{"formula": "rhombohedral In₂Ga₃N₅", "sg": "R3m", "case": "neutral missing N atom (v_{N}) (site 1 of 5), 30-atom cell, μ_i = μ_i(pure element)", "xc": "PBE", "remark": "doubtful: it includes the strain energy of another functional's geometry", "formation energy [eV]": 0.63}
{"formula": "tetragonal ScCo₆InN₂", "sg": "P4/mmm", "case": "neutral missing Co atom (v_{Co}) (site 2 of 3), 40-atom cell, μ_i = μ_i(pure element)", "xc": "SevenNet-0 (machine-learned potential)", "formation energy [eV]": 0.24}
{"formula": "joegoldsteinite (MnCr₂S₄)", "case": "neutral Mn on the Cr site (Mn_{Cr}), 28-atom cell, μ_i = μ_i(pure element)", "xc": "PBE", "remark": "not the ground state", "formation energy [eV]": 0.77}
{"formula": "trigonal In₃GaSe₄", "sg": "P3m1", "case": "neutral missing Ga atom (v_{Ga}), 32-atom cell, μ_i = μ_i(pure element)", "xc": "revPBE+D3(BJ)", "remark": "doubtful: it includes the strain energy of another functional's geometry", "formation energy [eV]": 2.23}
{"formula": "rhombohedral Hf₃TiC₄", "sg": "R3̄m", "case": "neutral interstitial B atom (Bᵢ), 32-atom cell, μ_i = μ_i(pure element)", "xc": "PBE", "formation energy [eV]": 2.94}
{"formula": "trigonal ScInAl₂N₄", "sg": "P3m1", "case": "neutral missing N atom (v_{N}) (next to 3 Al and 1 Sc), 32-atom cell, μ_i = μ_i(pure element)", "xc": "PBE", "formation energy [eV]": 4.27}
{"formula": "trigonal In₃GaSe₃S", "sg": "P3m1", "case": "neutral missing In atom (v_{In}) (next to 1 In and 3 Se), 32-atom cell, μ_i = μ_i(pure element)", "xc": "PET-OMat-S (machine-learned potential)", "remark": "doubtful: it includes the strain energy of another functional's geometry", "formation energy [eV]": 2.41}
{"formula": "orthorhombic TaNbO₅", "sg": "Pmc2₁", "case": "neutral missing O atom (v_{O}) (next to 1 Nb and 1 Ta), 28-atom cell, μ_i = μ_i(pure element)", "xc": "PBE", "remark": "doubtful: it includes the strain energy of another functional's geometry", "formation energy [eV]": 5.43}
{"formula": "hexagonal NbW₂MoSe₈", "sg": "P6̄m2", "case": "neutral Mo on the W site (Mo_{W}), 36-atom cell, μ_i = μ_i(pure element)", "xc": "optB88-vdW", "remark": "doubtful: it includes the strain energy of another functional's geometry", "formation energy [eV]": -0.41}
{"formula": "monoclinic SnSi₄C₅", "sg": "Cm", "case": "neutral interstitial F atom (Fᵢ), 30-atom cell, μ_i = μ_i(pure element)", "xc": "PBEsol", "formation energy [eV]": 1.19}
{"formula": "zinc-blende InAs", "sg": "F-43m", "case": "neutral As vacancy, 32-atom cell, In-rich", "xc": "SevenNet-0+D3(BJ) (machine-learned potential)", "formation energy [eV]": 0.96}
{"formula": "hexagonal MoSeTe", "sg": "P6̄m2", "case": "neutral Te on the Mo site (Te_{Mo}) (next to 6 Se), 24-atom cell, μ_i = μ_i(pure element)", "xc": "rVV10", "remark": "doubtful: it includes the strain energy of another functional's geometry", "formation energy [eV]": 4.78}
{"formula": "Mo2SBr2", "sg": "Cmcm", "case": "neutral S interstitial, 30-atom cell, from the pure elements", "xc": "r²SCAN+D3(BJ)", "formation energy [eV]": 1.06}
{"formula": "orthorhombic TiIrO₄", "sg": "Cmmm", "case": "neutral missing O atom (v_{O}) (next to 1 Ir and 2 Ti), 24-atom cell, μ_i = μ_i(pure element)", "xc": "SevenNet-0 (machine-learned potential)", "formation energy [eV]": 3.08}
{"formula": "β-Li₃Sb", "case": "neutral missing Li atom (v_{Li}) (next to 8 Li), antimony-rich, 32 atoms/cell", "xc": "PBEsol+D3(BJ)", "remark": "doubtful: it includes the strain energy of another functional's geometry", "formation energy [eV]": 0.34}
{"formula": "triclinic ScInSiGeO₇", "sg": "P1", "case": "neutral missing O atom (v_{O}) (site 6 of 7), 33-atom cell, μ_i = μ_i(pure element)", "xc": "r²SCAN+D3(BJ)-ATM", "formation energy [eV]": 5.92}
{"formula": "monoclinic SnSi₅", "sg": "P2₁/m", "case": "neutral missing Si atom (v_{Si}) (site 3 of 5), tin-rich, 24 atoms/cell", "xc": "PET-OMAD-S (machine-learned potential)", "formation energy [eV]": 2.05}
{"formula": "orthorhombic Ti₃MoN₂", "sg": "Imm2", "case": "neutral Mo on the Ti site (Mo_{Ti}) (site 3 of 3), 30-atom supercell at -3% (001) epitaxial strain ({001} in tetragonal indexing), pure-element chemical potentials", "xc": "PET-MAD-S 1.6 (machine-learned potential)", "formation energy [eV]": 1.59}
{"formula": "W2MoGeSi5", "sg": "I4mm", "case": "neutral Si vacancy (site 2 of 5), 36-atom cell, from the pure elements", "xc": "PET-OMat-S (machine-learned potential)", "formation energy [eV]": 1.56}
{"formula": "monoclinic Ga₄Al₃Sb₇", "sg": "Cm", "case": "neutral missing Sb atom (v_{Sb}) (site 2 of 7), 42-atom cell, μ_i = μ_i(pure element)", "xc": "LDA", "remark": "doubtful", "formation energy [eV]": 3.08}
{"formula": "monoclinic BaSrTi₂O₆", "sg": "Pm", "case": "neutral missing Ti atom (v_{Ti}), 30-atom cell, μ_i = μ_i(pure element)", "xc": "r2SCAN", "remark": "doubtful: it includes the strain energy of another functional's geometry", "formation energy [eV]": 16.05}
{"formula": "monoclinic Ge₃Si₁₁", "sg": "Cm", "case": "neutral missing Ge atom (v_{Ge}) (site 3 of 3), germanium-rich, 56 atoms/cell", "xc": "RPBE", "remark": "doubtful: it includes the strain energy of another functional's geometry", "formation energy [eV]": 3.04}
{"formula": "hexagonal Sn", "sg": "P6₃/mmc", "case": "neutral Sn vacancy (v_{Sn}) (site 1 of 2), 32-atom cell, μ_i = μ_i(pure element)", "xc": "GFN1-xTB (tight binding)", "formation energy [eV]": 1.61}
{"formula": "defect chalcopyrite CdGa₂Se₄", "case": "neutral missing Cd atom (v_{Cd}), +3% biaxial (001) strain, 35-atom supercell, elemental reference states", "xc": "PBEsol", "formation energy [eV]": 3.19}